Calculated properties

monoclinic gallium sesquioxide, iron replacing gallium, charge -1, spin 2, on the Ga site with 6 O at a mean 2.00 Å, about Cs symmetry, nucleus: Fe with 6 O at 2.01 to 2.22 Å, part of the defect and with the most spin by HSE06 → N↑ − N↓ in the atom's Voronoi cell 3.701 electrons, net s-electron spin within the atom's projector augmented-wave sphere 0.015 electrons, net p-electron spin within the atom's projector augmented-wave sphere 0.017 electrons, d-orbital spin population in the atom's PAW sphere 3.639 electrons
reaction of Al(CH₃)₃ with Si₂Cl₆ to form Al(SiCl₃)(CH₃)₂ and SiCl₃CH₃ in the gas phase by PW6B95-D3(BJ)//ωB97X-D3(BJ) (remark: not checked against measurements) → ΔH_rxn at 298 K -36.5 kJ mol⁻¹
bond-breaking step N₂H₄* → NH₂NH* + hydrogen adatom on ruthenium (0001) with a preadsorbed CH₃ density of 5.9 nm⁻², A = 1.02 nm² by harmonic transition-state theory on r2SCAN+rVV10//rev-vdW-DF2 (remark: the same calculation in rev-vdW-DF2 missed its lab check on clean surfaces' barriers; any barrier to entering the layer is left out) → log10 of the unblocked reaction probability per gas-surface encounter at 300 °C (no blocking by the layer) 0.0
amorphous In-Zn-O with In:Zn = 2:1, In atom (bonded to 5 O; to 4 O without the defect; 2.59 Å from the defect) at an O vacancy holding two H (charge +2; as one H on metal and a hydroxyl; the missing O was bonded to 2 In and 2 Zn; nearest metals Zn at 2.2 Å, In at 2.2 Å, Zn at 2.3 Å, In at 2.6 Å and In at 2.9 Å) by r2SCAN (remark: such values missed their lab check, which had only other elements; a learned potential made the glass; includes a lasting rearrangement of the glass) → C_Q(¹¹⁵In) -282 MHz, electric-field-gradient (EFG) asymmetry η 0.40
Nb2/Rh(111), lowest total energy among the structures sampled, no cluster-surface reaction by r2SCAN+rVV10 (remark: this method missed its lab check; the slab's magnetism may be an artefact) → per-atom dissociation energy of the supported cluster into isolated adatoms -0.20 eV, adatom detachment energy (one atom, final state an isolated adatom) -0.40 eV, formation energy per metal atom (reference: bulk metal) 0.14 eV, E_bind per atom, free-atom reference (positive = stable) 6.62 eV
the aqueous cleavage of the Ge-H bond of GeH2(SiH3)-H (a cluster model of SiGe) by HF with H3O⁺, 3 further explicit waters, etchant at 1 mol/L, its parts already together, direct path with no adduct by ωB97M-V/SMD//B3LYP-D4 (remark: this method missed its lab check; ωB97M-V's barriers for Ge and SiGe are far above those from measured etch rates) → ΔG‡ component at 25 °C from the electronic energy in vacuum 76.6 kJ mol⁻¹, solvation part of ΔG_act (continuum model, T = 25 °C) 11.8 kJ mol⁻¹, zero-point correction to the Gibbs free energy barrier at 25 °C 0.4 kJ mol⁻¹, thermal enthalpy contribution to the Gibbs free energy of activation at 25 °C 2.4 kJ mol⁻¹, entropy correction (-TΔS) to the Gibbs activation energy at 25 °C 43.9 kJ mol⁻¹
gas-phase reaction TiCl4 + Si(CH3)(OSiH3)3 → Ti(CH3)Cl3 + SiCl(OSiH3)3, second reactant: a molecular model of a methyl; surface modeled: a low-k organosilicate by ωB97M-V//ωB97X-D3(BJ) (remark: not checked against measurements) → reaction free energy ΔG at 200 °C and 1 bar 42.9 kJ mol⁻¹, reaction free energy ΔG at 300 °C and 1 bar 40.6 kJ mol⁻¹, reaction free energy ΔG at 400 °C and 1 bar 38.3 kJ mol⁻¹
a Si dangling bond (backed by two Si and one Ge) near the interface of HfO2/SiO2 on Si0.75Ge0.25(001) strained to Si, 0.4 Å into the Si0.75Ge0.25 from interface 1, the upper (001) face of Si0.75Ge0.25 against SiO2, total charge 0, reaction: Si-H + H′2 → Si-H′ + HH′ by HSE06 (remark: one path at one site in one model; more than one step, with one saddle converged; this method missed its lab check) → E(TS) w.r.t. isolated passivated site (q = 0) + gas-phase H₂ 2.60 eV
HfZrO4 [P-1], interstitial Mn, an ordered alloy, with the pure elements as reservoirs by HSE06 (remark: a lower state may be missing; a hybrid suits this metal reservoir poorly; not checked against measurements) → defect formation energy E^f for a mid-gap Fermi level 0.47 eV, preferred defect charge q with the electron chemical potential at mid-gap 2 e, energy of formation for net charge +4 with the electron chemical potential at the VBM -7.48 eV, energy of formation for net charge +3 with the electron chemical potential at the VBM -7.23 eV, energy of formation for net charge +2 with the electron chemical potential at the VBM -4.98 eV, energy of formation for net charge +1 with the electron chemical potential at the VBM -0.99 eV
hydroxylated m-HfO₂(-111) surface (OH coverage: 2.3 nm⁻² terminal, 2.3 nm⁻² bridging), band of the bend of OH bonded to Al and Hf (mixed with the Al-C stretch of CH2 bonded to Al and C; the lower in wavenumber of 2 such; one mode per cell) at the reacting site after the step O-H* + AlEt3 → O-AlEt2* + C2H6, simulation cell of 1.3 nm² by r2SCAN+rVV10 (remark: the product may have lower forms) → band composition (share of the assigned motion) 43 %
C54-TiSi₂(111) surface step Si₃H₈(a) → SiH₃SiH₂SiH₂(a) + H(a) (Si-terminated, 3.7 N(CH₃)₂/nm² preadsorbed), A = 1.36 nm² by r2SCAN+rVV10//rev-vdW-DF2 (remark: not checked against measurements; an adsorbed state may be short-lived; it may split as it lands; the layer rearranges into a higher form than its reference, and a lower one may exist) → reaction energy relative to isolated adsorbed species, without coadsorbate interactions -0.17 eV
the aqueous cleavage of the Si-O bond of Si(OSiH3)2(OH)-OH (a cluster model of SiO2) by H2F3⁻, 3 further explicit waters, etchant at 1 mol/L, associative path by PBE0-D3(BJ)/SMD//B3LYP-D4 (remark: this method missed its lab check) → free energy of the pre-reaction complex with respect to the isolated reactants at 25 °C 10.5 kJ mol⁻¹, Gibbs free energy of the first transition state (Si-F bond formation and H transfer) relative to the separated reactants at 25 °C 56.5 kJ mol⁻¹, free energy ΔG of the reaction intermediate referenced to infinitely separated reactants (adduct, 25 °C) 29.4 kJ mol⁻¹, ΔG_TS2 relative to the free reactants (Si-O breaking, T = 25 °C) 37.8 kJ mol⁻¹, G(product complex) − G(separated reactants) at 25 °C 8.7 kJ mol⁻¹
gas-phase dissociation ZrCp(NH2)2 → Zr(NH2)2 + Cp by CCSD(T)//ωB97X-D3(BJ) (remark: not checked against measurements; a ground state's spin is unsure) → bond dissociation energy at 0 K 4.70 eV
single F adatom on the bare wurtzite ZnO(10-10) surface by transition-state theory on rev-vdW-DF2 with r2SCAN+rVV10's prefactor (remark: the same calculation in r2SCAN+rVV10 missed its lab check on barriers) → hop frequency per pathway in the easiest direction at 25 °C 1.5e+07 s⁻¹, hop frequency per pathway in the easiest direction at 100 °C 2.1e+08 s⁻¹, hop frequency per pathway in the easiest direction at 250 °C 4.4e+09 s⁻¹, hop frequency per pathway in the easiest direction at 400 °C 2.4e+10 s⁻¹
single aluminum vacancy near the interface of fully strained Al₀.₅Ga₀.₅N on (0001)-oriented GaN, 1.6 Å into Al₀.₅Ga₀.₅N from interface 1, Ga-face (0001) GaN against Al₀.₅Ga₀.₅N, site bonded to 4 N by TASK (remark: one site in one model; the defect moves or rebonds away from this site; the same calculation in HSE06 missed its lab check) → effective correlation energy U (negative for negative-U behavior), charge state +3 1.08 eV
HfF4(-111), reaction Hf* + 4 F* + 2 SiCl4(g) → Hf vacancy + HfF2Cl2(g) + 2 SiFCl3(g) at a top Hf atom (originally bonded to 6 F), 1.78 nm² cell by rev-vdW-DF2//r2SCAN+rVV10 (remark: r2SCAN+rVV10 missed its lab check on which materials etch) → ΔE_overall per atom removed 1.81 eV
non-crystalline In–Ga–Zn oxide with [In]:[Ga]:[Zn] = 10:1:1, Ga atom (bonded to 4 O; 3.36 Å from the defect) at interstitial H (charge +1; as a hydroxyl; nearest metals Zn at 2.5 Å, In at 2.7 Å, In at 2.8 Å, In at 2.8 Å and In at 3.4 Å) by LAK on r2SCAN geometries (remark: such values missed their lab check; a learned potential made the glass) → C_Q(⁷¹Ga) 19.1 MHz
non-crystalline In–Ga–Zn oxide with [In]:[Ga]:[Zn] = 2:1:2, Zn atom (bonded to 4 O at 1.92 to 2.04 Å), undefected host, quenched structure no. 7 by r2SCAN (remark: such values missed their lab check; a learned potential made the glass) → ⁶⁷Zn NMR quadrupolar coupling parameter C_Q -7.0 MHz, electric-field-gradient (EFG) asymmetry η 0.83
α-Ga₂O₃ (R-3c) doped with W on 1.56% of the Ga sites (6.5×10²⁰ cm⁻³), without spin-orbit coupling, periodic arrangement of neutral dopant atoms, undoped bulk r2SCAN cell dimensions by LAK on r2SCAN geometries (remark: not checked against measurements) → total magnetization per dopant atom 3 Bohr magnetons, magnetic moment of the tungsten atom 2.30 Bohr magnetons, spin magnetic moment on the atoms coordinating W 0.14 Bohr magnetons
gaseous TaHCl3, name: trichlorohydridotantalum by binary-encounter-Bethe (BEB) theory on G0W0 levels//ωB97X-D3(BJ) (remark: not checked against measurements) → total ionisation cross section σ_ion for 8 eV electrons 0.0359 Å², total ionisation cross section σ_ion for 10 eV electrons 0.256 Å², total ionisation cross section σ_ion for 12 eV electrons 0.464 Å², total ionisation cross section σ_ion for 15 eV electrons 2.39 Å², total ionisation cross section σ_ion for 20 eV electrons 6.36 Å², total ionisation cross section σ_ion for 30 eV electrons 11.3 Å²
non-crystalline In–Ga–Zn oxide with [In]:[Ga]:[Zn] = 1:3:6, O atom (bonded to 1 In and 2 Zn; 2.89 Å from the defect) at interstitial H (charge +1; as a hydroxyl; nearest metals Zn at 2.3 Å, Zn at 2.4 Å, Zn at 2.8 Å, Zn at 2.9 Å and In at 2.9 Å) by HSE06 on r2SCAN geometries (remark: such values missed their lab check; a learned potential made the glass) → ¹⁷O quadrupolar coupling constant C_Q 5.50 MHz
non-crystalline In–Ga–Zn oxide with [In]:[Ga]:[Zn] = 2:1:3, In atom (bonded to 5 O; 3.20 Å from the defect) at an O vacancy holding two H (charge 0; as two H on metals; the missing O was bonded to 1 Ga and 3 Zn; nearest metals Zn at 1.9 Å, Zn at 2.0 Å, Zn at 2.5 Å, Ga at 3.2 Å and Zn at 3.3 Å) by r2SCAN (remark: such values missed their lab check, which had only other elements; a learned potential made the glass; the sign means little, as η is near 1) → C_Q(¹¹⁵In) -127 MHz, electric-field-gradient (EFG) asymmetry η 0.99
amorphous SiO₂ surface model (OH coverage = 4.1 nm⁻²), band of the C-C stretch of CH3 bonded to C (mixed with the N-C stretch of CH3 bonded to N; the higher in wavenumber of 2 such; one mode per cell) at the reacting site before the step (O)2Hf(NEtMe)2* + H2O → (O)2Hf(NEtMe)(OH)* + HNEtMe (earlier: Hf(NEtMe)4 binds at O-H and loses NEtMe as HNEtMe, then the grafted group loses NEtMe as HNEtMe to another O-H), simulation cell of 1.5 nm² by rev-vdW-DF2 (remark: not checked against measurements; one small patch, and a learned potential made the glass) → out-of-plane IR intensity per cell 250 km/mol
amorphous In-Zn-O with In:Zn = 1:3, In atom (with a share of the trapped electrons; neighbours O at 2.03, 2.17 and 2.18 Å; nearest metal Zn at 2.51 Å; 3.35 Å from the defect) at interstitial H (charge -1; as a hydroxyl; nearest metals Zn at 2.5 Å, Zn at 2.6 Å, Zn at 2.7 Å, Zn at 2.7 Å and In at 2.9 Å) by r2SCAN (remark: a learned potential made the glass; it may ionize in a larger cell; metals trap two of the electrons, and in HSE06 such forms are almost never as stable as charge +1; includes a lasting rearrangement of the glass) → s-electron gain inside the atomic sphere vs. the same atom with no defect 0.18
(0001) face of 4H-SiC fully covered with OH, one on each surface Si atom, ordered monolayer of the aminosilane C10H17NSi (O-H* + R-SiMe2(NMe2) → O-SiMe2R* + HNMe2, R = phenyl), coverage 3.05 molecules nm⁻², 2 per surface cell by BEEF-vdW on rev-vdW-DF2 geometries (remark: not checked against measurements; on the hexagonally stacked one of this polytype's two terraces) → monolayer formation energy per molecule from the uncoated substrate and the vapor (negative values favorable) 0.45 eV
a shorted capacitor of polar (Pca21) Hf0.5Zr0.5O2 (001) between O-ended RuO2(100) electrodes, 8 cation planes thick, ordered alloy, rutile RuO2 strained to fit the film, abrupt single-domain model, polarization counted from cubic fluorite, with 1/2 O added and 1/2 H added for each outermost cation at its top interface, polarized away from the top interface by LDA on r2SCAN+rVV10 geometries (remark: the same calculation in HSE06 missed its lab check; sensitive to spin; the film became distorted at an interface) → φ_Bn at the interface where P points from the electrode into the film 3.29 eV, n-type Schottky barrier with polarisation pointing towards the interface 1.78 eV, hole barrier height for polarization directed away from the interface 0.70 eV, Φ_p (P pointing toward the interface) 2.21 eV
dissociation of adsorbed CH₃CH(CH₃)OH into adsorbed CH₃CH(CH₃)O and H on Ir(111) at an EtCp precoverage of 1.9 nm⁻², A = 1.61 nm² by rev-vdW-DF2 (remark: this method missed its lab check on clean surfaces' barriers; any barrier to entering the layer is left out) → saddle-point energy with respect to the gaseous reactant -0.18 eV
am-InGaZnO₄ with a surface OH concentration of 6.9 per nm², C atom (in C6H17HfN2O; bonded to 3 H and C; one of 2 alike) of the adsorbed product of the step O-Hf(NEtMe)3* + H2O → O-Hf(NEtMe)2(OH)* + HNEtMe (earlier: Hf(NEtMe)4 binds at O-H and loses NEtMe as HNEtMe), surface concentration Γ = 0.86 nm⁻² by PBEsol ΔSCF on r2SCAN+rVV10 geometries (remark: not checked against measurements; one small patch, and a learned potential made the glass; the surface is metastable, as it has a lower form; the product may have lower forms) → C 1s BE shift referenced to C attached to 3 H and one C in TEMAHf vapor -1.08 eV
H at an interstitial site in amorphous In-Hf-Zn oxide (In:Hf:Zn = 3:1:2 at. ratio), 145-atom supercell, sample 2 by HISS + transition-state theory with r2SCAN prefactors (remark: a learned potential made the glass; the activation energy is too high, to judge by measurements on In-Ga-Zn oxides) → E_a of defect diffusion in charge state +1, 100–400 °C 1.22 eV, log10 of the Arrhenius prefactor of the diffusivity in cm²/s for charge +1 between 100 and 400 °C -1.2
wurtzite ZnS alloyed with Cd at 8.33% of the cation sites, zero stress, one Zn₄₄Cd₄S₄₈ SQS supercell, coherent switching path through the planar layered-hexagonal structure by PBEsol (remark: not checked against measurements) → activation barrier for ferroelectric switching 327.2 meV per formula unit, energy offset of the reversed-polarization state from the starting state, without dopant migration 0.0 meV per formula unit, spontaneous polarisation along c, taken as half the switched charge 63.4 μC cm⁻²
non-crystalline In–Ga–Zn oxide with [In]:[Ga]:[Zn] = 3:1:1, O atom (neighbours In at 2.09 Å (which has 5 O), In at 2.14 Å (6 O), In at 2.18 Å (6 O), In at 2.31 Å (6 O)), defect-free quenched configuration #7, spectral broadening 1 eV, measured ZnO peak used as the energy calibration standard by r2SCAN with a full core hole (remark: not checked against measurements; a learned potential made the glass) → O K-edge absorption intensity at the top of peak 1 of 2 (as a cross section) 1.12 Mb, O K-edge XAS peak cross-section (peak 2 of 2) 0.81 Mb
clean Si(001)-2×1, strained by +1.5% in its plane, reaction Sn (adatom) + Si (top layer) → Sn (top layer) + Si (adatom) (an adatom's exchange into the top layer), 2.44 nm² cell by r2SCAN+rVV10 (remark: not checked against measurements; a higher saddle may lie on the way; its electronic state is in doubt) → forward activation energy 1.13 eV, reverse barrier height E_b,rev 0.96 eV